Q: What does r²SCAN + T-matrix and Boltzmann transport give for Cr substituting for C in β-silicon carbide (charge +2, 2 unpaired electrons, Cr relaxed off the site, like an interstitial beside a vacancy, no free-carrier scattering, 1e20 defects/cm³) (remark: this method missed its lab check on dopants that give free carriers; leaves out scattering by the defect's spin or reorientation; rough, as a distortion around the defect is nearly unstable; the force constants are rough)?
A: The average inverse relaxation time for phonon-defect scattering at 2 THz (mass term only) is 0.15 ns⁻¹, the average inverse relaxation time for phonon-defect scattering at 3 THz (mass term only) is 0.88 ns⁻¹, the average inverse relaxation time for phonon-defect scattering at 4 THz (mass term only) is 3.6 ns⁻¹, the average inverse relaxation time for phonon-defect scattering at 6 THz (mass term only) is 44 ns⁻¹, the average inverse relaxation time for phonon-defect scattering at 8 THz (mass term only) is 110 ns⁻¹ and the average inverse relaxation time for phonon-defect scattering at 12 THz (mass term only) is 42 ns⁻¹.

Q: What does HSE06 (partly with r²SCAN force constants) + T-matrix and Boltzmann transport give for a substitutional S dopant in Si (silicon) (neutral, 1e20 defects/cm³) (remark: the same calculation in r2SCAN missed its lab check; rough, as its electronic state depends on the k-points; the force constants are rough)?
A: The average inverse relaxation time for phonon-defect scattering at 1 THz (mass term only) is 0.00052 ns⁻¹, the average inverse relaxation time for phonon-defect scattering at 1.5 THz (mass term only) is 0.0029 ns⁻¹, the average inverse relaxation time for phonon-defect scattering at 2 THz (mass term only) is 0.010 ns⁻¹, the average inverse relaxation time for phonon-defect scattering at 3 THz (mass term only) is 0.087 ns⁻¹, the average inverse relaxation time for phonon-defect scattering at 4 THz (mass term only) is 0.63 ns⁻¹ and the average inverse relaxation time for phonon-defect scattering at 6 THz (mass term only) is 0.98 ns⁻¹.

Q: What does r²SCAN + T-matrix and Boltzmann transport give for Ti substituting for Al in AlN (aluminum nitride) (charge -1, 2 unpaired electrons, no free-carrier scattering, 1e20 defects/cm³) (remark: this method missed its lab check on dopants that give free carriers; leaves out scattering by the defect's spin or reorientation)?
A: The average inverse relaxation time for phonon-defect scattering at 2 THz (mass term only) is 0.073 ns⁻¹, the average inverse relaxation time for phonon-defect scattering at 3 THz (mass term only) is 0.43 ns⁻¹, the average inverse relaxation time for phonon-defect scattering at 4 THz (mass term only) is 1.7 ns⁻¹, the average inverse relaxation time for phonon-defect scattering at 6 THz (mass term only) is 21 ns⁻¹, the average inverse relaxation time for phonon-defect scattering at 8 THz (mass term only) is 42 ns⁻¹ and the average inverse relaxation time for phonon-defect scattering at 12 THz (mass term only) is 32 ns⁻¹.

Q: What does HSE06 (partly with r²SCAN force constants) + T-matrix and Boltzmann transport give for Mo substituting for In in InAs (indium arsenide) (charge +1, 2 unpaired electrons, no free-carrier scattering, 1e20 defects/cm³) (remark: the same calculation in r2SCAN missed its lab check on dopants that give free carriers; leaves out scattering by the defect's spin or reorientation)?
A: The average inverse relaxation time for phonon-defect scattering at 0.5 THz (mass term only) is 0.0015 ns⁻¹, the average inverse relaxation time for phonon-defect scattering at 1 THz (mass term only) is 0.039 ns⁻¹, the average inverse relaxation time for phonon-defect scattering at 1.5 THz (mass term only) is 0.64 ns⁻¹ and the average inverse relaxation time for phonon-defect scattering at 2 THz (mass term only) is 2.0 ns⁻¹.

Q: What does PBEsol (partly with r²SCAN force constants) + T-matrix and Boltzmann transport give for Pt substituting for Zn in ZnO (zinc oxide) (neutral, 2 unpaired electrons, Pt relaxed off the site, 1e20 defects/cm³) (remark: the same calculation in r2SCAN missed its lab check; leaves out scattering by the defect's spin or reorientation; sensitive to a small gap between the defect's levels)?
A: The average inverse relaxation time for phonon-defect scattering at 1.5 THz (mass term only) is 11 ns⁻¹, the average inverse relaxation time for phonon-defect scattering at 2 THz (mass term only) is 94 ns⁻¹, the average inverse relaxation time for phonon-defect scattering at 3 THz (mass term only) is 28 ns⁻¹ and the average inverse relaxation time for phonon-defect scattering at 4 THz (mass term only) is 23 ns⁻¹.

Task: estimate the PBEsol (partly with r²SCAN force constants) + T-matrix and Boltzmann transport result for Zr substituting for Zn in ZnInGaO4 (indium gallium zinc oxide) in R3m (ordered model, charge +2, no free-carrier scattering, 1e20 defects/cm³) (remark: the same calculation in r2SCAN missed its lab check on dopants that give free carriers; the real, disordered material conducts heat much less well).
Answer: average inverse relaxation time for phonon-defect scattering at 1.5 THz (mass term only) 0.12 ns⁻¹

Task: estimate the HSE06 (partly with r²SCAN force constants) + T-matrix and Boltzmann transport result for Ge on Zn's site in ZnTe in F-43m (neutral, 1e20 defects/cm³) (remark: the same calculation in r2SCAN missed its lab check; from a small supercell, whose images affect the defect strongly).
Answer: average inverse relaxation time for phonon-defect scattering at 0.5 THz (mass term only) 0.00032 ns⁻¹, average inverse relaxation time for phonon-defect scattering at 1 THz (mass term only) 0.0095 ns⁻¹, average inverse relaxation time for phonon-defect scattering at 1.5 THz (mass term only) 0.17 ns⁻¹ and average inverse relaxation time for phonon-defect scattering at 2 THz (mass term only) 0.28 ns⁻¹

Q: What does PBEsol (partly with r²SCAN force constants) + T-matrix and Boltzmann transport give for a substitutional Zn dopant in diamond (carbon) (neutral, 2 unpaired electrons, 1e20 defects/cm³) (remark: the same calculation in r2SCAN missed its lab check; leaves out scattering by the defect's spin or reorientation; rough, as its spin state depends on the k-points)?
A: The average inverse relaxation time for phonon-defect scattering at 4 THz (mass term only) is 1.2 ns⁻¹, the average inverse relaxation time for phonon-defect scattering at 6 THz (mass term only) is 10 ns⁻¹, the average inverse relaxation time for phonon-defect scattering at 8 THz (mass term only) is 83 ns⁻¹, the average inverse relaxation time for phonon-defect scattering at 12 THz (mass term only) is 250 ns⁻¹, the average inverse relaxation time for phonon-defect scattering at 16 THz (mass term only) is 75 ns⁻¹ and the average inverse relaxation time for phonon-defect scattering at 24 THz (mass term only) is 78 ns⁻¹.